{"formula": "ordered In0.5Ga0.5N(11-20)", "sg": "P3m1, trigonal", "case": "8.3 Å thick film", "xc": "DFT-LDA", "IP [eV]": 5.68}
{"formula": "ordered Hf0.5Ti0.5O2(0 0 1)", "sg": "P2/c, monoclinic", "case": "7.6 Å thick film", "xc": "r2SCAN+D3(BJ)-ATM", "IP [eV]": 6.80}
{"formula": "TiSnS4", "case": "(110) film, about 8 Å thick (on the ordered crystal's own axes)", "xc": "DFT (PBEsol)", "IP [eV]": 6.09}
{"formula": "hexagonal La2O2S", "sg": "P-3m1", "case": "(11-20) surface, 4.1 Å film", "xc": "DFT (PBE)", "IP [eV]": 4.61}
{"formula": "Hg1 Se1 Te1 Zn1(11-20)", "sg": "R3m, rhombohedral", "case": "8.6 Å thick film", "xc": "DFT-LDA", "IP [eV]": 5.54}
{"formula": "diamond cubic elemental silicon(0 0 1)", "sg": "Fd-3m, cubic", "case": "film thickness: 16.3 Å, termination: H", "xc": "DFT (PBE)", "IP [eV]": 4.88}
{"formula": "ordered Ca0.5Sr0.5F2(11-20)", "sg": "R-3m, rhombohedral", "case": "5.9 Å thick film", "xc": "DFT (PBEsol)", "IP [eV]": 6.35}
{"formula": "α-GeTe", "sg": "R3m", "case": "(11-20) surface, 16.9 Å film", "xc": "DFT (PBE)", "IP [eV]": 4.77}